Formula	System	Functional	Work function Φ at 7.6 nm⁻² [eV]	Mean atoms-in-molecules (Bader) net charge per adsorbate at 7.6 per square nanometre [e]
C/Ru(10-11) adlayer system with atomic C	0.93 nm² cell	rev-vdW-DF2	5.73	-0.64